Calculated properties

- a-TiO<sub>2</sub> (4.1 OH/nm²), inhibitor layer of butanethiol (bound by BuSH + OH* → C4H9S* + H2O), A = 1.46 nm² per cell: HSE06-D3(BJ)//r2SCAN+rVV10 (remark: r2SCAN+rVV10 missed its lab check on layers' densities and losses; one patch of a glass that a learned potential made) differential adsorption reaction energy per molecule, 0 → 0.7 molecules/nm² (negative = exothermic) -0.40 eV, differential adsorption reaction energy per molecule, 0.7 → 1.4 molecules/nm² (negative = exothermic) -0.09 eV, differential adsorption reaction energy per molecule, 1.4 → 2 molecules/nm² (negative = exothermic) -0.16 eV
- C<sub>2</sub>H<sub>4</sub> adspecies on the Si termination of C54 TiSi<sub>2</sub>(111): r2SCAN+rVV10//rev-vdW-DF2 (remark: the same calculation in rev-vdW-DF2 missed its lab check on binding energies) harmonic-oscillator adsorption free energy at 10 Pa, 200 °C 0.26 eV, harmonic-oscillator adsorption free energy at 10 Pa, 300 °C 0.52 eV, harmonic-oscillator adsorption free energy at 10 Pa, 400 °C 0.77 eV